First-principles data

According to r2SCAN meta-GGA, MgAg2SiS4 (#111) has a formation enthalpy of -0.76 eV/atom.